DFT results

CdTe (F-43m) with P on 3.12% of the Te sites (4.5×10²⁰ cm⁻³), periodic array of neutral dopants, at the undoped r2SCAN+rVV10 lattice, no spin-orbit coupling | r2SCAN meta-GGA (remark: the same calculation in HSE06 missed its lab check) | calculated Eg(doped) − Eg(undoped), taken between host-like band edges -0.030 eV
W_Ga-substituted α-Ga₂O₃ (R-3c) at an W fraction of 1.56% on the Ga site, 6.5×10²⁰ cm⁻³, without spin-orbit coupling, periodic arrangement of neutral dopant atoms, undoped bulk r2SCAN cell dimensions | TASK on r2SCAN geometries (remark: not checked against measurements; other states lie between the host-like edges) | calculated Eg(doped) − Eg(undoped), taken between host-like band edges 0.057 eV
Ge (Fd-3m) with Mg on 0.781% of the Ge sites (3.4×10²⁰ cm⁻³), periodic array of neutral dopants, at the undoped r2SCAN lattice, no spin-orbit coupling, conduction band edge taken at L | TASK on r2SCAN geometries (remark: the same calculation in HSE06 missed its lab check; the band edge that is followed isn't the host's outermost in this method) | calculated Eg(doped) − Eg(undoped), taken between host-like band edges -0.110 eV
2H-WSe₂ (space group P63/mmc) doped with 2.0×10²¹ cm⁻³ antimony occupying 6.25% of the selenium sites, non-SOC calculation, bulk layered phase, ordered array of charge-neutral dopants, undoped lattice constants from r2SCAN+rVV10 | TASK on r2SCAN+rVV10 geometries (remark: the same calculation in HSE06 missed its lab check) | calculated Eg(doped) − Eg(undoped), taken between host-like band edges -0.116 eV
F-43m InSb containing 4.5×10²⁰ cm⁻³ of Sn_In defects (3.12% of In sites), periodically arranged neutral impurities, cell dimensions from r2SCAN+rVV10 for the undoped crystal, no spin-orbit interaction | TASK on r2SCAN geometries (remark: the same calculation in HSE06 missed its lab check) | calculated Eg(doped) − Eg(undoped), taken between host-like band edges -0.087 eV
α-Ga₂O₃ (R-3c) with Al/(Al+Ga) = 6.25% (2.6×10²¹ cm⁻³), without spin-orbit coupling, periodic arrangement of neutral dopant atoms, undoped bulk r2SCAN cell dimensions | TASK on r2SCAN geometries (remark: the same calculation in HSE06 missed its lab check) | calculated Eg(doped) − Eg(undoped), taken between host-like band edges 0.074 eV
C-doped InAlP₂ (P-4m2, 1.4×10²¹ cm⁻³, 12.5% of In sites substituted), ordered (non-random) alloy, ordered array of neutral dopants, undoped-host r2SCAN cell, site point group Cs, SOC off | r2SCAN meta-GGA (remark: not checked against measurements; another form is close in energy, and other methods may prefer it; other states lie between the host-like edges) | calculated Eg(doped) − Eg(undoped), taken between host-like band edges -0.046 eV
Al-doped InP (F-43m, 6.25% of In sites substituted, 1.2×10²¹ cm⁻³), periodically arranged neutral impurities, cell dimensions from r2SCAN+rVV10 for the undoped crystal, no spin-orbit interaction | TASK on r2SCAN geometries (remark: the same calculation in HSE06 missed its lab check) | calculated Eg(doped) − Eg(undoped), taken between host-like band edges 0.078 eV
cubic In₂O₃ (space group Ia-3) in which Cl replaces 1.04% of the O atoms (4.8×10²⁰ cm⁻³), without spin-orbit coupling, periodic arrangement of neutral dopant atoms, undoped bulk r2SCAN cell dimensions | r2SCAN meta-GGA (remark: the same calculation in HSE06 missed its lab check) | calculated Eg(doped) − Eg(undoped), taken between host-like band edges 0.006 eV
Nb_Ga-substituted α-Ga₂O₃ (R-3c) at an Nb fraction of 1.56% on the Ga site, 6.5×10²⁰ cm⁻³, without spin-orbit coupling, periodic arrangement of neutral dopant atoms, undoped bulk r2SCAN cell dimensions | r2SCAN meta-GGA (remark: the same calculation in HSE06 missed its lab check; dopant states pin the Fermi level, so the carrier count is an estimate) | calculated Eg(doped) − Eg(undoped), taken between host-like band edges 0.067 eV
InP (F-43m) with N on 3.12% of the P sites (6.1×10²⁰ cm⁻³), periodic array of neutral dopants, at the undoped r2SCAN+rVV10 lattice, no spin-orbit coupling | LAK on r2SCAN geometries (remark: the same calculation in HSE06 missed its lab check) | calculated Eg(doped) − Eg(undoped), taken between host-like band edges -0.454 eV
GaAlAs₂ (space group P-4m2) in which Te replaces 3.12% of the As atoms (6.8×10²⁰ cm⁻³), ordered alloy phase, periodic dopants in the neutral charge state, undoped r2SCAN lattice vectors, spin-orbit effects omitted | HSE06 on r2SCAN geometries (remark: this method missed its lab check) | calculated Eg(doped) − Eg(undoped), taken between host-like band edges -0.004 eV
F-43m SiGe containing 3.7×10²⁰ cm⁻³ of Zn_Si defects (1.56% of Si sites), ordered alloy phase, periodic dopants in the neutral charge state, undoped r2SCAN lattice vectors, spin-orbit effects omitted | TASK on r2SCAN geometries (remark: the same calculation in HSE06 missed its lab check) | calculated Eg(doped) − Eg(undoped), taken between host-like band edges -0.157 eV
CdTe (F-43m) with I on 6.25% of the Te sites (9.0×10²⁰ cm⁻³), periodic array of neutral dopants, at the undoped r2SCAN+rVV10 lattice, no spin-orbit coupling | r2SCAN meta-GGA (remark: the same calculation in HSE06 missed its lab check) | calculated Eg(doped) − Eg(undoped), taken between host-like band edges 0.009 eV
Al-doped ZnSe (F-43m, 6.25% of Zn sites substituted, 1.4×10²¹ cm⁻³), without spin-orbit coupling, periodic arrangement of neutral dopant atoms, undoped bulk r2SCAN cell dimensions | r2SCAN meta-GGA (remark: the same calculation in HSE06 missed its lab check) | calculated Eg(doped) − Eg(undoped), taken between host-like band edges 0.019 eV
Si-doped BAs (F-43m, 3.12% of B sites substituted, 1.1×10²¹ cm⁻³), without spin-orbit coupling, periodic arrangement of neutral dopant atoms, undoped bulk r2SCAN cell dimensions | TASK on r2SCAN geometries (remark: the same calculation in HSE06 missed its lab check) | calculated Eg(doped) − Eg(undoped), taken between host-like band edges -0.076 eV
InGaZnO4 (R3m) with Te on 11.1% of the In sites (1.4×10²¹ cm⁻³), crystal with Ga and Zn in separate layers, periodic array of neutral dopants, at the undoped r2SCAN lattice, site symmetry m, no spin-orbit coupling | r2SCAN meta-GGA (remark: the same calculation in HSE06 missed its lab check; another form is close in energy, and other methods may prefer it) | calculated Eg(doped) − Eg(undoped), taken between host-like band edges 0.317 eV
S-substituted 2H-MoSe₂ (P63/mmc, 1% of Se replaced, N_S = 3.2×10²⁰ cm⁻³), non-SOC calculation, bulk layered phase, ordered array of charge-neutral dopants, undoped lattice constants from r2SCAN+rVV10 | r2SCAN on r2SCAN+rVV10 geometries (remark: the same calculation in HSE06 missed its lab check) | calculated Eg(doped) − Eg(undoped), taken between host-like band edges 0.001 eV
GaAlAs₂ (space group P-4m2) in which Be replaces 6.25% of the Ga atoms (6.8×10²⁰ cm⁻³), ordered alloy phase, periodic dopants in the neutral charge state, undoped r2SCAN lattice vectors, spin-orbit effects omitted | TASK on r2SCAN geometries (remark: the same calculation in HSE06 missed its lab check) | calculated Eg(doped) − Eg(undoped), taken between host-like band edges 0.013 eV
Si3Ge (P-4m2) with Sn on 1.04% of the Si sites (3.8×10²⁰ cm⁻³), ordered alloy, periodic array of neutral dopants, site beside 2 Si and 2 Ge, at the undoped r2SCAN lattice, site symmetry mm2, no spin-orbit coupling | LAK on r2SCAN geometries (remark: the same calculation in HSE06 missed its lab check; another form is close in energy, and other methods may prefer it) | calculated Eg(doped) − Eg(undoped), taken between host-like band edges -0.025 eV
F-43m 3C-SiC with 1.56% Pb occupancy of the Si site (7.6×10²⁰ cm⁻³), without spin-orbit coupling, periodic arrangement of neutral dopant atoms, undoped bulk r2SCAN cell dimensions | LAK on r2SCAN geometries (remark: the same calculation in HSE06 missed its lab check) | calculated Eg(doped) − Eg(undoped), taken between host-like band edges -0.033 eV
Sb-substituted 2H-MoS₂ (P63/mmc, 2.08% of S replaced, N_Sb = 7.7×10²⁰ cm⁻³), non-SOC calculation, bulk layered phase, ordered array of charge-neutral dopants, undoped lattice constants from r2SCAN+rVV10 | TASK on r2SCAN+rVV10 geometries (remark: the same calculation in HSE06 missed its lab check; the band edge that is followed isn't the host's outermost in this method) | calculated Eg(doped) − Eg(undoped), taken between host-like band edges -0.092 eV
Zn2SnO4 (P4122) with Al on 6.25% of the Zn sites (1.5×10²¹ cm⁻³), periodic array of neutral dopants, site beside 6 O, at the undoped r2SCAN lattice, site symmetry 2, no spin-orbit coupling | LAK on r2SCAN geometries (remark: the same calculation in HSE06 missed its lab check) | calculated Eg(doped) − Eg(undoped), taken between host-like band edges 0.001 eV